Computed values

[rev-vdW-DF2] pseudomorphic Ti overlayer on Nb(100) (remark: the same calculation in r2SCAN+rVV10 missed its lab check on wetting): ΔE per atom for adding monolayer 1 from unstrained bulk metal (< 0 for wetting) = -0.50 eV, incremental formation energy per atom of layer 2 vs. unstrained bulk metal = 0.18 eV, incremental formation energy per atom of layer 3 vs. unstrained bulk metal = 0.08 eV, change in surface energy on adding the first monolayer, relative to the bulk metal = -0.74 J/m², −E_ads per atom for the first monolayer, relative to free atoms (positive = bound) = 5.88 eV, ΔE_bury per atom (first ML beneath one substrate layer) = 0.58 eV
[scalar-relativistic PBE0] B–Zr pair (neutral atoms, isolated), lowest electronic state found, relative to the separated-atom limit (remark: not checked against measurements): pair interaction energy at an interatomic distance of 1.5 Å = 0.197 eV, pair interaction energy at an interatomic distance of 1.6 Å = -1.198 eV, pair interaction energy at an interatomic distance of 1.8 Å = -2.402 eV
[r2SCAN meta-GGA] graphite (0001) substrate, one impact of a neutral 5 eV Ar atom, incident axis tilted 45° from the surface normal, two top-layer C atoms 1.42 and 0.43 Å off axis, slab T = 0 K, at the time step of largest force on the projectile (remark: not checked against measurements; one trajectory, not a mean): potential energy referenced to the undisturbed surface and a distant projectile = 1.75 eV
[PBE0-D3(BJ)//ωB97X-D3(BJ)] gas-phase dissociative ionization e⁻ + IrCp(py) → IrCp⁺ + pyridine + 2 e⁻, py: pyridine (remark: not checked against measurements): thermochemical threshold at 0 K = 10.05 eV
[PBEsol on r2SCAN+rVV10 geometries] vacuum-separated HfO2 (110) slab containing 4 cation planes and constructed from the nonpolar orthorhombic structure (space group Pbcn), Miller indices referred to a 4.9 × 5.7 × 5.2 Å cell, 2 H2O adsorbed per 39 Å² surface cell on each side (remark: not checked against measurements; sensitive to the arrangement of H): vacuum-level difference ΔE_vac between the two sides (absolute value) = 0.01 eV
[B2GP-PLYP-D3(BJ)//ωB97X-D3(BJ)] gas-phase dissociative electron attachment e⁻ + InMe(iPr) → InMe⁻ + iPr (remark: not checked against measurements): thermochemical threshold at 0 K = 0.57 eV
[ωB97X-D3(BJ)] gaseous InH2(NMe3)⁻, singlet, anion of: dihydrido(trimethylamine)indium: distance from central In to ligand H = 1.902 Å, internuclear separation R(In–N) = 2.687 Å, H–In–H angle = 95 deg, smallest angle between In–H and In–N bonds at the same In atom = 81 deg, maximum bond angle θ(H-In-N) = 82 deg
[CCSD(T)//ωB97X-D3(BJ)] gaseous RuO2(OH)2, name: dihydroxodioxoruthenium (remark: not checked against measurements): vertical ionization energy = 10.28 eV, adiabatic ionization energy = 10.16 eV, vertical electron affinity (VEA) = 1.78 eV, adiabatic electron affinity = 2.42 eV
[HSE06 ΔSCF on r2SCAN+rVV10 geometries] low-cristobalite SiO2 (101) facet terminated by single silanols at 4.9/nm², surface O atom (bonded to Si; accepting an H bond from N, accepting 2 H bonds from O; level with the adsorbate-free surface's top heavy atom) beside reacted HNEt2 (turned into C4H12N (with H from the slab, with no bond to the surface)), coverage 0.61 × 10¹⁴ cm⁻² (remark: its lab check passed, but had no case like this; other products may be lower): O 1s BE (vs. E_vac of the adsorbate-free surface, one-point calibration to experiment) = 535.67 eV, O 1s binding energy shift relative to the substrate peak = -2.28 eV
[LAK on r2SCAN geometries] amorphous indium gallium zinc oxide with an atomic ratio of In:Ga:Zn = 1:3:2, O atom (bonded to 1 In, 1 Ga and 2 Zn; 2.96 Å from the defect) at an O vacancy holding one H (charge +1; as H on metal; the missing O was bonded to 1 Ga and 3 Zn; nearest metals Ga at 1.7 Å, Zn at 2.1 Å, Zn at 2.1 Å, Zn at 2.3 Å and Ga at 3.0 Å) (remark: such values missed their lab check; a learned potential made the glass): electric quadrupole coupling constant C_Q of the O-17 nucleus = -2.84 MHz
[r2SCAN-D4//ωB97X-D3(BJ)] gas-phase electron-impact dissociative ionization TeHI + e⁻ → I⁺ + TeH + 2e⁻ (remark: not checked against measurements): thermochemical threshold at 0 K = 11.96 eV
[rev-vdW-DF2] hydroxylated α-Al2O3(0001) surface with 15.3 bridging OH groups per nm², band of the bend of OH bonded to two Al (the highest in wavenumber of 3 such; one mode per cell) at the reacting site before the step O-H* + SiMe2(NMe2)2 → O-SiMe2(NMe2)* + HNMe2, A_cell = 1.4 nm² (remark: such values missed their lab check in r2SCAN+rVV10): harmonic frequency = 914 1/cm